Computed values

| Formula | Symmetry | Case | Theory | Result |
|---|---|---|---|---|
| Na6Ca3Ge3Se2Br16 | P1 | close pair | PBEsol+D3(BJ) | calculated width of the largest electronic gap close to E_F 1.844 eV; calculated E_gap (HOMO-LUMO) 1.844 eV |
| Ta5B2Si | Fmmm | Ge substituting for Si, 1 in 4 | HSE03 | D(E) averaged from about 0.4 eV below to about 0.4 eV above E_F 0.267 states/eV per atom |
| HfZrCuSi₄ | - | (001) slab, about 7 Å thick (on the ordered crystal's own axes), with Ag for the outermost Cu | HSE | work function 4.31 eV |
| Ba₂SrFeO₆ | I4/m | (100) slab, 8.8 Å film | HSEsol | net magnetization 0.40 Bohr magnetons per atom |
| Hf₃Zr₂S₅Se₅ | Cm | two-dimensional structure, 2 layers | rev-vdW-DF2 | directionally averaged hole effective mass (harmonic mean) 0.198 m₀ |
| Rb₂CaZn₂Se₃S | Cm | - | r²SCAN | θ_D from the mean sound velocity 225.7 K |
| Sc₂Pd₂Sn | P4/mbm | - | SevenNet-0 (machine-learned potential) | elastic constant C44 26.38 GPa; Poisson's ratio (Hill) 0.400; longitudinal wave velocity of the polycrystalline aggregate 4.307 km s⁻¹; S-wave velocity of the polycrystalline material 1.759 km s⁻¹; θ_D from the mean sound velocity 220.6 K |
| Ti₂MnS₆ | C2/m | - | DFT-LDA | D(E) averaged from about 0.4 eV below to about 0.4 eV above E_F 0.320 states/eV per atom; spin polarization near the Fermi level -21.45 %; maximum local spin moment 2.655 Bohr magnetons |
| VW₃N₄ | Pmm2 | Mo substitutional on W (Mo_{W}) (site 1 of 3), 1 in 12 | GGA-PBEsol | D(E) averaged from about 0.4 eV below to about 0.4 eV above E_F 0.503 states/eV per atom |
| δ-AuSn | P6₃/mmc | Mo substitutional on Au (Mo_{Au}), 1 in 16 | HSE | substitution energy E_sub 1.89 eV |
| Si₂CGe | Cmm2 | - | r²SCAN | D(E) averaged from about 0.4 eV below to about 0.4 eV above E_F 0.044 states/eV per atom |
| BaIrGa₆ | P4/mmm | neutral Ga vacancy (V_{Ga}) (next to 5 Ga), 32-atom cell | r²SCAN+SOC | D(E) averaged from about 0.4 eV below to about 0.4 eV above E_F 0.426 states/eV per atom |